DFT results

## amorphous As2Se3, reaction As-Se + HCl → As-Cl + H-Se of one molecule with one As-Se bond, at one 2.4 Å bond picked as typical, with the attacked As bonded to 3 Se, and the leaving Se to 1 Se and 1 As at an angle of 97° to the bond, at the transition state
r2SCAN+rVV10 results
remark: a learned potential made the glass; other bonds change too; the highest of 2 saddles
Bader charge of the attacked As: 0.51 e
Bader charge of the leaving Se: 0.05 e
Bader charge of the molecule's Cl: -0.61 e
Bader charge of the transferred H: -0.02 e